Calculated properties

* Ti4NiGe3 in I4/mcm, No. 140: DFT-r2SCAN (remark: doubtful) lowest optical phonon at the zone centre (negative if imaginary) 82.76 cm⁻¹
* HfAgZn in P4/nmm: SevenNet-0 (machine-learned potential) (remark: doubtful: it relaxed to a cell whose proportions differ from the given one's by over 8%) lowest optical phonon at the zone centre (negative if imaginary) 52.84 cm⁻¹
* NaSnF2Br in P2_1/m, No. 11: PET-MAD-S 1.6 (machine-learned potential) lowest optical phonon at the zone centre (negative if imaginary) 32.75 cm⁻¹
* MgPtAgGa in F-43m, No. 216: PET-OMAD-S (machine-learned potential) lowest optical phonon at the zone centre (negative if imaginary) 82.65 cm⁻¹
* Hg4ZnSe2Te3 in Imm2, No. 44: Stillinger-Weber (force field) lowest optical phonon at the zone centre (negative if imaginary) 32.79 cm⁻¹
* Pd8GaTe2 in P-1, No. 2: DFT-PBEsol (remark: doubtful: it relaxed to a cell whose proportions differ from the given one's by over 8%) lowest optical phonon at the zone centre (negative if imaginary) 31.18 cm⁻¹
* Y5CuIn4 in P4/mmm, No. 123: DFT-PBEsol lowest optical phonon at the zone centre (negative if imaginary) 42.58 cm⁻¹
* Ti2TaRu6Al3 in P-3m1, No. 164: DFT-PBEsol lowest optical phonon at the zone centre (negative if imaginary) 95.25 cm⁻¹
* MgLa2Y in C2/m: DFT-PBEsol (remark: doubtful: it relaxed to a cell whose proportions differ from the given one's by over 8%) lowest optical phonon at the zone centre (negative if imaginary) 64.48 cm⁻¹
* Zr6CuTe2 in P-62m, No. 189: PET-OMat-S (machine-learned potential) lowest optical phonon at the zone centre (negative if imaginary) 87.45 cm⁻¹
* Ca2GeS4 in Fddd, No. 70: DFT-PBEsol lowest optical phonon at the zone centre (negative if imaginary) 67.68 cm⁻¹
* ScPtGaAl in Cmc2_1, No. 36: DFT-PBEsol lowest optical phonon at the zone centre (negative if imaginary) 92.18 cm⁻¹
* Ag8Sb in I4/mmm, No. 139: MACE-MPA-0 (machine-learned potential) lowest optical phonon at the zone centre (negative if imaginary) 67.57 cm⁻¹
* FrRb4H5 in Immm, No. 71: DFT-PBEsol lowest optical phonon at the zone centre (negative if imaginary) 29.42 cm⁻¹
* ZrRh8Sb2 in Immm, No. 71: DFT-PBEsol lowest optical phonon at the zone centre (negative if imaginary) 83.69 cm⁻¹
* CsAc2F7 in Cmmm, No. 65: PET-MAD-S 1.6 (machine-learned potential) lowest optical phonon at the zone centre (negative if imaginary) -48.01 cm⁻¹
* Ni6BSn2 in Fm-3m, No. 225: DFT-PBEsol lowest optical phonon at the zone centre (negative if imaginary) 96.35 cm⁻¹
* V3Mo2Pd in P4/mmm, No. 123: PET-OMat-S (machine-learned potential) lowest optical phonon at the zone centre (negative if imaginary) 79.65 cm⁻¹
* Co5PdNi6 in Cmmm, No. 65: EAM (force field) lowest optical phonon at the zone centre (negative if imaginary) 129.7 cm⁻¹
* SrCuZn3 in Cmcm: PET-OMat-S (machine-learned potential) lowest optical phonon at the zone centre (negative if imaginary) 53.86 cm⁻¹
* BaScP in P4/nmm, No. 129: PET-MAD-S 1.6 (machine-learned potential) lowest optical phonon at the zone centre (negative if imaginary) 49.24 cm⁻¹
* SrNi2Ga2 in Fddd, No. 70: DFT-PBEsol lowest optical phonon at the zone centre (negative if imaginary) 50.84 cm⁻¹
* InGaBi2 in I-42d, No. 122: DFT-PBEsol lowest optical phonon at the zone centre (negative if imaginary) 22.63 cm⁻¹
* W2Mo3S2Se8 in Cm: PET-MAD-S 1.6+D3(BJ) (machine-learned potential) lowest optical phonon at the zone centre (negative if imaginary) 49.51 cm⁻¹